First-principles data

We ran DFT-PBEsol on tetragonal MgNiSi (P4/nmm) and found that its near-Fermi-level density of states (DOS, window half-width ≈ 0.2 eV) is 0.511 states/eV per atom. When tetragonal Fe4CoPd2Ni (P4mm) is calculated with DFT-r2SCAN, the near-Fermi-level density of states (DOS, window half-width ≈ 0.2 eV) is 0.618 states/eV per atom, the spin polarization near the Fermi level is -58.15 % and the maximum local spin moment is 3.191 μ_B. When a (100)-oriented surface of monoclinic PtAg2 (P2/m) (6.9 Å film) is calculated with DFT-HSE06, the near-Fermi-level density of states (DOS, window half-width ≈ 0.2 eV) is 0.366 states/eV per atom. When a (100)-oriented surface of monoclinic Sc2Cr2CSi2 (C2/m) (8.5 Å film) is calculated with vdW-DF-cx, the near-Fermi-level density of states (DOS, window half-width ≈ 0.2 eV) is 0.709 states/eV per atom, the spin polarization near the Fermi level is 20.49 % and the maximum local spin moment is 2.957 μ_B. When the (100) surface of CaMgZn2Al (I-4m2) (10.5 Å film) is calculated with DFT-r2SCAN, the near-Fermi-level density of states (DOS, window half-width ≈ 0.2 eV) is 0.521 states/eV per atom. When the (100) surface of LaScP (I4/mmm) (6.3 Å film) is calculated with HISS+SOC, the near-Fermi-level density of states (DOS, window half-width ≈ 0.2 eV) is 0.618 states/eV per atom. We ran HISS on a (0001) slab of Ag4Cu (about 11 Å thick ({111} on the underlying cubic axes)) and found that its near-Fermi-level density of states (DOS, window half-width ≈ 0.2 eV) is 0.232 states/eV per atom. When a (010)-oriented surface of monoclinic Sc3TaNb2C6 (C2/m) (4.8 Å film) is calculated with DFT-HSE06, the near-Fermi-level density of states (DOS, window half-width ≈ 0.2 eV) is 0.369 states/eV per atom. We ran DFT-HSE06 on a (010)-oriented surface of orthorhombic Ti5WGe2Si2 (Cmmm) (4.4 Å film) and found that its near-Fermi-level density of states (DOS, window half-width ≈ 0.2 eV) is 0.269 states/eV per atom. When a (100) slab of LuFe4Ge2 (about 10 Å thick, with Pb for the outermost Ge) is calculated with DFT-PBEsol, the near-Fermi-level density of states (DOS, window half-width ≈ 0.2 eV) is 0.807 states/eV per atom, the spin polarization near the Fermi level is -8.69 % and the maximum local spin moment is 2.163 μ_B. When ScAuIn (P63/mmc) is calculated with DFT (LDA), the near-Fermi-level density of states (DOS, window half-width ≈ 0.2 eV) is 0.506 states/eV per atom. We ran DFT-HSE06 on a (110) slab of TiRu2Ni3Al4 (about 8 Å thick, with Ag for the outermost Al) and found that its near-Fermi-level density of states (DOS, window half-width ≈ 0.2 eV) is 0.407 states/eV per atom. When rhombohedral AgCrTe2 (R-3m) is calculated with r2SCAN-L, the near-Fermi-level density of states (DOS, window half-width ≈ 0.2 eV) is 0.071 states/eV per atom, the spin polarization near the Fermi level is 88.33 % and the maximum local spin moment is 3.104 μ_B. We ran SCAN+rVV10 on the (100) surface of Sc2Cu2In (P4/mbm) (7.1 Å film) (remark: doubtful) and found that its near-Fermi-level density of states (DOS, window half-width ≈ 0.2 eV) is 0.911 states/eV per atom. When the (110) surface of ZrAuZn2 (Fm-3m) (6.7 Å film) is calculated with r2SCAN+SOC, the near-Fermi-level density of states (DOS, window half-width ≈ 0.2 eV) is 0.537 states/eV per atom. When a (100)-oriented surface of tetragonal SrMg2PtSi (I4mm) (11.0 Å film) is calculated with r2SCAN+D3(BJ), the near-Fermi-level density of states (DOS, window half-width ≈ 0.2 eV) is 0.524 states/eV per atom. When tetragonal CuTiGe (I4/mmm) is calculated with r2SCAN+SOC, the near-Fermi-level density of states (DOS, window half-width ≈ 0.2 eV) is 0.335 states/eV per atom. When a (110) slab of HfPt2Au (about 12 Å thick, with Ag for the outermost Au) is calculated with mBEEF, the near-Fermi-level density of states (DOS, window half-width ≈ 0.2 eV) is 0.350 states/eV per atom. We ran HISS on a (001)-oriented surface of orthorhombic WNiSi (Pnma) (3.5 Å film) and found that its near-Fermi-level density of states (DOS, window half-width ≈ 0.2 eV) is 0.591 states/eV per atom. We ran DFT-PBEsol on cubic Pd2ZnIn (Fm-3m) and found that its near-Fermi-level density of states (DOS, window half-width ≈ 0.2 eV) is 0.368 states/eV per atom and its average vF is 9.653 10⁵ m/s. We ran HISS on a (10-11)-oriented surface of rhombohedral BaCa2Mg2Sn2 (R-3m) (4.3 Å film) and found that its near-Fermi-level density of states (DOS, window half-width ≈ 0.2 eV) is 0.427 states/eV per atom. When trigonal Pt3SeTe5 (P31m) is calculated with DFT-r2SCAN, the near-Fermi-level density of states (DOS, window half-width ≈ 0.2 eV) is 0.337 states/eV per atom. We ran r2SCAN+SOC on a (110)-oriented surface of monoclinic Ti2Se (C2/m) (9.8 Å film) and found that its near-Fermi-level density of states (DOS, window half-width ≈ 0.2 eV) is 0.904 states/eV per atom. When trigonal NiTeS (P3m1) is calculated with r2SCAN+D3(BJ), the near-Fermi-level density of states (DOS, window half-width ≈ 0.2 eV) is 0.412 states/eV per atom and the average vF is 5.135 10⁵ m/s.